crystal  symmetry  case  functional  remark  result
Cs2CuTe2  #12  lattice fixed to that of Cs2PdTe2  vdW-DF  -  near-Fermi-level density of states (DOS, window half-width ≈ 0.2 eV) 0.453 states/eV per atom
Ag7Au2  #139  -  BEEF-vdW  doubtful  near-Fermi-level density of states (DOS, window half-width ≈ 0.2 eV) 0.233 states/eV per atom
MnCo4Ni  P2/m  on the lattice of MnCo4Pd  N12  -  near-Fermi-level density of states (DOS, window half-width ≈ 0.2 eV) 1.075 states/eV per atom; spin polarisation in the vicinity of the Fermi level -65.08 %; largest local spin magnetic moment μ_spin 3.267 μ_B
SrMgAg5  #119  ε_biax = +0.5% in the (001) plane  PBEsol  -  near-Fermi-level density of states (DOS, window half-width ≈ 0.2 eV) 0.391 states/eV per atom; energy relative to the unstrained structure 0.410 meV atom⁻¹; average in-plane stress (σ_xx + σ_yy)/2 (tensile > 0) 0.675 GPa
PdNb2S6  C2/m  at 1.5 GPa  r2SCAN+D3(BJ)  -  near-Fermi-level density of states (DOS, window half-width ≈ 0.2 eV) 0.143 states/eV per atom
FeCo2Rh  #139  -  BLYP  -  near-Fermi-level density of states (DOS, window half-width ≈ 0.2 eV) 1.559 states/eV per atom; avg. Fermi velocity v_F 2.384 10⁵ m/s; spin polarisation in the vicinity of the Fermi level -5.68 %; largest local spin magnetic moment μ_spin 2.458 μ_B
Mo4Ir2PtAg  #25  -  r2SCAN  -  near-Fermi-level density of states (DOS, window half-width ≈ 0.2 eV) 0.549 states/eV per atom
VO  P4/nmm  -  r2SCAN  -  near-Fermi-level density of states (DOS, window half-width ≈ 0.2 eV) 0.674 states/eV per atom; avg. Fermi velocity v_F 3.796 10⁵ m/s
Zr4C3O  #166  -  r2SCAN  -  near-Fermi-level density of states (DOS, window half-width ≈ 0.2 eV) 0.323 states/eV per atom
HfZr  P-6m2  +1% biaxial strain in the (0001) plane  WC  -  near-Fermi-level density of states (DOS, window half-width ≈ 0.2 eV) 0.973 states/eV per atom; avg. Fermi velocity v_F 3.043 10⁵ m/s
PbSnCd2Se4  #160  lattice fixed to that of PbSnZn2Se4  r2SCAN  -  near-Fermi-level density of states (DOS, window half-width ≈ 0.2 eV) 0.028 states/eV per atom
ZrIrCo4  #216  uniaxial [001] strain of +0.5%  PBEsol+SOC  -  near-Fermi-level density of states (DOS, window half-width ≈ 0.2 eV) 1.276 states/eV per atom; largest local spin magnetic moment μ_spin 1.428 μ_B; maximum absolute m_orb over all atomic sites 0.100 μ_B
BaAg2AlSe4  #121  -  rMS-RPBEl  -  near-Fermi-level density of states (DOS, window half-width ≈ 0.2 eV) 0.364 states/eV per atom
ScPd2  #227  -  HSE06  -  near-Fermi-level density of states (DOS, window half-width ≈ 0.2 eV) 0.459 states/eV per atom
YPt2Ge2  #129  external pressure of 3 GPa  HSE06  doubtful: the cell's symmetry or starting geometry may have kept it from a lower structure  near-Fermi-level density of states (DOS, window half-width ≈ 0.2 eV) 0.383 states/eV per atom
LaAu4Al3  P4/mmm  on the lattice of LaAu4Ga3  HISS  doubtful  near-Fermi-level density of states (DOS, window half-width ≈ 0.2 eV) 0.443 states/eV per atom
Nb6Mg3Ag  #38  -  LDA  -  near-Fermi-level density of states (DOS, window half-width ≈ 0.2 eV) 0.752 states/eV per atom
Ca2Co2CuO5  #38  ε_biax = +1% in the (001) plane  PBEsol  doubtful  near-Fermi-level density of states (DOS, window half-width ≈ 0.2 eV) 0.714 states/eV per atom; spin polarisation in the vicinity of the Fermi level -57.66 %; energy relative to the unstrained structure 1.125 meV atom⁻¹; average in-plane stress (σ_xx + σ_yy)/2 (tensile > 0) 1.398 GPa
Ta2SnSe4  #44  ε_biax = +2.4% in the (100) plane  r2SCAN  -  near-Fermi-level density of states (DOS, window half-width ≈ 0.2 eV) 0.363 states/eV per atom; energy relative to the unstrained structure 8.173 meV atom⁻¹; average in-plane stress (σ_xx + σ_yy)/2 (tensile > 0) 2.264 GPa
MoNiCuAl  #99  ε_biax = +1% in the (100) plane  r2SCAN  -  near-Fermi-level density of states (DOS, window half-width ≈ 0.2 eV) 0.485 states/eV per atom; avg. Fermi velocity v_F 4.915 10⁵ m/s
TaSe2  #166  ε_biax = -1.6% in the (0001) plane  optB88-vdW  -  near-Fermi-level density of states (DOS, window half-width ≈ 0.2 eV) 0.534 states/eV per atom; avg. Fermi velocity v_F 5.119 10⁵ m/s
TiPt3Li2  #65  -  r2SCAN  -  near-Fermi-level density of states (DOS, window half-width ≈ 0.2 eV) 0.309 states/eV per atom
sudovikovite (PtSe2)  -  +3.6% shear, axes [1-100] and [11-20]  HSE06+D3(BJ)  -  near-Fermi-level density of states (DOS, window half-width ≈ 0.2 eV) 0.069 states/eV per atom
CoIn6  P4/mmm  +2% uniaxial strain along [100], other dimensions held  HSE06  -  near-Fermi-level density of states (DOS, window half-width ≈ 0.2 eV) 0.484 states/eV per atom; energy relative to the unstrained structure 2.850 meV atom⁻¹; uniaxial stress (tension positive) 1.835 GPa
Ag2TcF6  #164  lattice fixed to that of Na2TcF6  PBEsol  doubtful: the average over energy may be far from the value at the Fermi level itself, and can even change the other way  near-Fermi-level density of states (DOS, window half-width ≈ 0.2 eV) 1.589 states/eV per atom
TiNbRu2Co2  Imm2  +2.25% biaxial strain in the (010) plane  r2SCAN+rVV10  -  near-Fermi-level density of states (DOS, window half-width ≈ 0.2 eV) 1.214 states/eV per atom
Rh6AgCu  #12  -  PBEsol  -  near-Fermi-level density of states (DOS, window half-width ≈ 0.2 eV) 1.255 states/eV per atom
A15 Cr3Rh  Pm-3n  +4.5% shear strain between [110] and [001]  r2SCAN+SOC  -  near-Fermi-level density of states (DOS, window half-width ≈ 0.2 eV) 1.502 states/eV per atom
Co2AgCu3  #123  lattice fixed to that of Pt2AgCu3  AM05  -  near-Fermi-level density of states (DOS, window half-width ≈ 0.2 eV) 1.168 states/eV per atom; spin polarisation in the vicinity of the Fermi level -73.05 %; largest local spin magnetic moment μ_spin 1.682 μ_B
CoVAl  I4mm  -  LDA (VWN)  -  near-Fermi-level density of states (DOS, window half-width ≈ 0.2 eV) 0.955 states/eV per atom; avg. Fermi velocity v_F 2.035 10⁵ m/s
Cr3Rh4  #139  ε_biax = -3% in the (001) plane  LAK  -  near-Fermi-level density of states (DOS, window half-width ≈ 0.2 eV) 0.877 states/eV per atom
Pd5SnAs2  #71  -  HSE12s  -  near-Fermi-level density of states (DOS, window half-width ≈ 0.2 eV) 0.349 states/eV per atom